DFT results

r²SCAN predicts that a Ga atom (neighbours O at 1.81, 1.83, 1.83 and 1.87 Å; nearest metal Ga at 2.89 Å) in amorphous In-Ga-Zn oxide (In:Ga:Zn = 1:4:1) (defect-free, quenched sample 1) (remark: not checked against measurements; a learned potential made the glass) has a Ga 1s binding energy shift in the initial-state approximation, relative to the Ga mean in the pristine film of -0.06 eV.

scalar-relativistic Hartree-Fock gives a pair of neutral Cu and As atoms in vacuum (lowest-energy spin-unrestricted solution found) (remark: unlike r2SCAN's) a net number of unpaired spins at a separation of 0.5 Å of 4.